{"formula": "MoB₂O₆", "sg": "#5", "xc": "r2SCAN", "hull distance [meV/atom]": 71, "cohesive energy (E_coh) [eV/atom]": 6.16, "mass per unit volume [g/cc]": 3.65}
{"formula": "YNiIrGe₂", "sg": "#119", "xc": "r2SCAN", "N(EF) [per eV per atom]": 0.35}